CuAl (C2/m), Cl at a vacancy of Al near Al on Cu's site, replacing one 2a Cu atom, cell with β = 125° / RPBE (remark: not checked against measurements) / formation energy relative to that of off-center Cl on Cu's site, at the 2a Cu site -0.30 eV